Simulation summary

When an unsupported 16-cation-layer Hf0.5Zr0.5O2 (-101) slab cleaved from the monoclinic P21/c phase (Hf planes alternating with Zr planes, no capping or adsorbates) is calculated with r2SCAN+rVV10 (remark: not checked against measurements), the spacing between cation layers 1 and 2 (counted from the surface, mean of both faces) is 1.787 Å, the spacing between cation layers 2 and 3 (counted from the surface, mean of both faces) is 1.938 Å, the spacing between cation layers 3 and 4 (counted from the surface, mean of both faces) is 1.999 Å, the spacing between cation layers 4 and 5 (counted from the surface, mean of both faces) is 1.956 Å, the spacing between cation layers 5 and 6 (counted from the surface, mean of both faces) is 1.975 Å and the spacing between cation layers 6 and 7 (counted from the surface, mean of both faces) is 1.973 Å. When the gas-phase dissociative electron attachment e⁻ + Mg(EtCp)2 → Mg(EtCp)⁻ + EtCp is calculated with B2GP-PLYP-D3(BJ)//ωB97X-D3(BJ) (remark: not checked against measurements), the thermochemical threshold energy at 0 K is 2.47 eV. When an O atom (neighbours Ga at 1.85 Å (which has 4 O), Ga at 1.88 Å (4 O), In at 2.12 Å (5 O); 2.57 Å from the defect) at an O vacancy (charge 0; the missing O was bonded to 1 In, 1 Ga and 1 Zn; nearest metals Zn at 1.5 Å, Ga at 1.6 Å, In at 2.5 Å, Ga at 3.1 Å and Ga at 3.1 Å) in amorphous 1:3:2 indium-gallium-zinc oxide is calculated with r2SCAN ΔSCF (remark: not checked against measurements; a learned potential made the glass), the core-level O 1s binding-energy shift (relative to its element's mean in the defect-free film) is 0.60 eV. We ran r2SCAN+rVV10 on the reaction Cl* + H* → HCl(g) (recombinative desorption) at neighbouring atoms of two dimers in one row (Si-Cl and Si-H) on otherwise clean Si(001)-2×1, with one Sn atom as the first atom's partner in its dimer (2.36 nm² cell) (remark: not checked against measurements) and found that its reaction energy (to the separated products) is 2.73 eV. We ran r2SCAN+rVV10 on the reaction H2S(g) → SH* + H* (dissociative adsorption) at the two atoms of one dimer (bare Si and bare Si) on Cl/Si(001)-(2×1), Cl-covered everywhere but the reaction site (2.36 nm² slab cell) (remark: this method missed its lab check on barriers) and found that its activation barrier (from the adsorbed state) is 0.23 eV, its transition-state energy (relative to the separated reactants) is -0.94 eV and its reverse barrier is 1.86 eV. We ran HSE06 hybrid DFT on Si_Sn in rutile SnO2 and found that its lowest stable charge is 0.00 e. When a free-standing (001) film of 2 cation layers cut from polar orthorhombic (Pca21) HfO2 (polar axis c, with 2 H2O taken up on each face and 1 × (H⁺ taken off on the positive face and H⁺ added on the negative face) per 26 Å² cell) is calculated with r2SCAN on r2SCAN+rVV10 geometries (remark: not checked against measurements), the surface energy (mean of both faces, relative to the crystal and free H2O at 0 K) is -0.22 J/m², the energy relative to the bulk monoclinic (P21/c) phase and free H2O at 0 K is -116.0 meV per cation and the energy of the crystal that it was cut from relative to the bulk monoclinic (P21/c) phase is 61.7 meV per cation. When the reaction Mo(CO)6 → MoC6O6(NH2)* (in which the surface's Si-N bond parts, with what it took from the surface in brackets) at a full inhibitor layer of butanal (bound by butanal → C4H8O*; 0.9 per nm²) on amorphous Si3N4 with 4.3 NH2 and 4.3 NH per 100 Å² of surface (lateral cell area: 1.16 nm²) is calculated with HSE06-D3(BJ)//r2SCAN+rVV10 (remark: not checked against measurements; from a constrained structure, not a true saddle; its edge-sharing tetrahedra may be unusually reactive; one patch of a glass that a learned potential made; the slab has a lower form), the transition-state energy (relative to the separated reactants) is 0.77 eV, the activation barrier (from the adsorbed state) is 1.47 eV and the shift of the transition-state energy by the inhibitor (inhibited less uninhibited surface, each at its best site) is -0.10 eV. When a Zn atom (neighbours O at 1.88, 1.94 and 2.11 Å; H at 1.67 Å; nearest metal In at 2.98 Å; 1.67 Å from the defect) at interstitial H (charge -1; as H on metal; nearest metals Zn at 1.7 Å, In at 1.8 Å, Ga at 3.0 Å, Zn at 3.0 Å and Ga at 3.5 Å) in a-InGaZnO4 model prepared by cooling at 270 K/ps is calculated with LAK on r2SCAN geometries (remark: such values missed their lab check; a learned potential made the glass; usually not the lowest form at this charge), the quadrupole coupling C_Q of ⁶⁷Zn is 25.1 MHz and the field-gradient asymmetry η is 0.77. We ran r2SCAN meta-GGA on interstitial hydrogen (H_i) diffusion in IrO2 (P42/mnm, #136) (highest saddle point on the [001] migration path, H adjacent to 2 O) and found that its Bader charge of H is 0.61 e and its Bader volume of H is 1.2 Å³. When a C atom (bonded to H, 2 C and Y; one of 15 alike) of intact adsorbed YCp3 on low-cristobalite SiO2 (101) facet terminated by single silanols at 4.9/nm² (coverage 0.61 × 10¹⁴ cm⁻²) is calculated with r2SCAN+rVV10, the bond length C-H is 1.08 Å, the bond length C-C is 1.41 Å, the bond length C-Y is 2.73 Å and the height above the adsorbate-free surface's top heavy atom is 3.5 Å. We ran PBE0-D3(BJ) on gaseous CH3CH(CH3)NHCCH and found that its N-H distance is 1.01 Å. We ran r2SCAN+rVV10 on wurtzite GaN co-doped with Sr (12.5% of cation sites) and Ti (12.5% of cation sites) (fully relaxed, single Ga36Sr6Ti6N48 SQS, single domain) (remark: not checked against measurements) and found that its piezoelectric constant e33 is 0.87 C/m², its piezoelectric constant e31 is -0.29 C/m², its piezoelectric constant e15 is -0.29 C/m² and its piezoelectric constant e31,f of a clamped film is -0.62 C/m². When the gas-phase dissociative electron attachment e⁻ + PtMe3(OH) → PtMe3 + OH⁻ is calculated with PBE0-D3(BJ)//ωB97X-D3(BJ) (remark: not checked against measurements), the thermochemical threshold energy at 0 K is 1.41 eV. We ran HSE06 on r2SCAN geometries on SnO2 (P42/mnm) with a substitutional fluorine concentration of 1.7×10²¹ cm⁻³ (3.12% of the oxygen positions) (periodic neutral impurities, r2SCAN lattice of the undoped host, spin-orbit coupling neglected) (remark: this method missed its lab check) and found that its optical effective mass along c (undoped host with as many electrons in rigid bands) is 0.376 m_e and its optical effective mass perpendicular to c (undoped host with as many electrons in rigid bands) is 0.463 m_e. When H2O adsorbed on a full inhibitor layer of pyridine (bound by pyridine → C5H4N* + ½ H2; 4.7 per nm²) on clean W(110) surface (lateral cell area: 1.48 nm²) is calculated with r2SCAN+rVV10, the shortest distance from the molecule's O to the surface's W is 2.19 Å and the net Bader charge of the adsorbed molecule is -0.03 e. We ran ωB97M-V//PBE0-D3(BJ) on the gas-phase reaction GeH3(NH2) → GeH3 + NH2 (remark: not checked against measurements) and found that its bond dissociation enthalpy at 298 K is 346.9 kJ/mol, its Gibbs energy of reaction at 298 K and 1 bar is 303 kJ/mol, its Gibbs energy of reaction at 500 K and 1 bar is 272 kJ/mol and its Gibbs energy of reaction at 700 K and 1 bar is 242 kJ/mol. We ran ωB97X-D3(BJ) on a ligand-exchange intermediate for ZrCl4(g) + BH3(g) → ZrHCl3(g) + BH2Cl(g) (singlet spin state, old bonds retained alongside the new) and found that its entropy at 298 K and 1 bar relative to the separated reactants is -137.2 J/(mol K), its Zr-B distance (additional bond between the two reactants) is 2.41 Å, its Zr-B Mayer bond order (additional bond between the two reactants) is 0.36, its Zr-H distance (additional bond between the two reactants) is 2.17 Å, its Zr-H Mayer bond order (additional bond between the two reactants) is 0.22 and its total Hirshfeld charge on the first reactant's atoms is 0.10 e. We ran DFT (PBEsol) on Hf0.5Zr0.5O2 with the monoclinic P21/c structure and 6.25% cationic substitution by Si (-2% biaxial strain relative to the polar phase's (001) plane, lowest-energy orientation for this phase, one Hf15Zr15Si2O64 SQS cell) (remark: not checked against measurements; the monoclinic phase is strongly distorted) and found that its shortest edge of the pseudocubic cell is 4.918 Å, its middle edge of the pseudocubic cell is 5.177 Å and its longest edge of the pseudocubic cell is 5.398 Å. When AlFI_ad → AlI_ad + F_ad on Al-terminated γ-TiAl (110) is calculated with harmonic transition-state theory on RPBE//rev-vdW-DF2, the log10 of the forward rate constant in s⁻¹ (200 °C) is 7.8, the log10 of the forward rate constant in s⁻¹ (300 °C) is 8.7, the log10 of the forward rate constant in s⁻¹ (400 °C) is 9.4 and the log10 of the backward rate constant in s⁻¹ (300 °C, per site at unit coverages) is 11.5. When Os_Zr in monoclinic ZrO2 (spin-polarized, total moment 1 μB at charge state -1 and 0 μB at charge state -2) is calculated with DD-r2SCAN (remark: the host also self-traps holes; such values missed their lab check), the vertical emission energy if radiative (hole capture at charge -2) is 3.72 eV and the vertical photoionization energy (hole release from charge -1) is 5.87 eV. We ran r2SCAN + transition-state theory with a kT/h prefactor on vacant O site near the boundary between non-crystalline SiO2 and non-crystalline InGaZnO4 (1.2 Å into the amorphous InGaZnO4 from interface 2, total charge +1, reaction: H in the O vacancy → the vacancy + H on a nearby anion) (remark: one path at one site in one model; the products have a lower arrangement; not checked against measurements) and found that its log10 of the zero-point-corrected reverse rate per second (at 125 °C) is 4.3 and its log10 of the zero-point-corrected reverse rate per second (at 400 °C) is 8.0. We ran PBE0-D4//rev-vdW-DF2 on gaseous TiC10H30N6Si in the saturated vapor over solid Ti2(C6H18N4Si)2(NMe2)4 (C6H18N4Si has SMILES CN(C)[Si]([N-2])(N(C)C)N(C)C) (molecular crystal, space group P-1, 1 formula unit per primitive cell) (remark: the same calculation in rev-vdW-DF2 missed its lab check on differences between like compounds; melting and decomposition are ignored; this method overstates metal-organics' vapor pressures, on average over tenfold) and found that its mole fraction (at the temperature where the vapor pressure is 1 Torr) is 2.8e-24. We ran RPBE ΔSCF on r2SCAN+rVV10 geometries on an O atom (bonded to O, and to Al of the surface; one of 2 alike) of intact adsorbed O3 on clean Al(111) surface (coverage 0.91 × 10¹⁴ cm⁻²) (remark: its lab check passed, but had no case like this; at best metastable, as a reacted form is lower) and found that its core-level O 1s binding energy (from the Fermi level, calibrated to one measured line) is 530.71 eV.